Calculated properties

- rhombohedral Ca2AgO6At (space group R3), tellurium at the astatine position (Te_{At}), 1 in 4: MS1 (remark: doubtful: it includes the strain energy of another functional's geometry) energy of substitution -2.4 eV
- tetragonal La2VPt3Si4 (space group P-4m2), zinc at the silicon position (Zn_{Si}) (site 2 of 3), 1 in 16: r2SCAN meta-GGA energy of substitution 0.5 eV
- hexagonal BaFeO3, cadmium at the iron position (Cd_{Fe}) (site 2 of 2), 1 in 6: optB88-vdW (remark: doubtful: it includes the strain energy of another functional's geometry) energy of substitution 2.9 eV
- Rh4SiP (space group R-3m), C substituting for P, 1 in 4: BEEF-vdW energy of substitution 4.0 eV
- cubic SrPt4In (space group F-43m), thallium at the indium position (Tl_{In}), 1 in 4: HSE06 hybrid DFT (remark: doubtful: it includes the strain energy of another functional's geometry) energy of substitution 0.4 eV
- Ti5CuSb2 (space group C2/c), Fe substituting for Cu, 1 in 4: PET-OMat-S (machine-learned potential) energy of substitution -0.4 eV
- monoclinic Na2Al2SSe3 (space group C2), antimony at the sulfur position (Sb_{S}), 1 in 6: SCAN (remark: doubtful: it includes the strain energy of another functional's geometry) energy of substitution 3.6 eV
- LiIrSn4 (space group Fmmm), Au substituting for Li, 1 in 4: r2SCAN meta-GGA energy of substitution 1.4 eV
- hexagonal Y2Cu2Te (space group P-6m2), cobalt at the copper position (Co_{Cu}) (site 2 of 2), 1 in 12: GAM (remark: doubtful: it includes the strain energy of another functional's geometry) energy of substitution 0.4 eV
- monoclinic Ru5Rh2Al7 (space group P2/m), cobalt at the rhodium position (Co_{Rh}), 1 in 4: r2SCAN meta-GGA energy of substitution 1.5 eV
- A15 Nb3Te, rhenium at the niobium position (Re_{Nb}), 1 in 24: PET-MAD-S 1.6 (machine-learned potential) energy of substitution 1.5 eV
- monoclinic Hf4RhPd3 (space group Pm), zinc at the palladium position (Zn_{Pd}) (site 2 of 3), 1 in 12: r2SCAN meta-GGA energy of substitution 1.2 eV